According to r2SCAN+rVV10, CsAgI2 [I4/mcm, no. 140] has an E_f of -1.04 eV per atom. At the r2SCAN+rVV10 level, Ac2ZrSeS4 [Pmc21, no. 26] shows a V/N of 24.7 Å³/atom.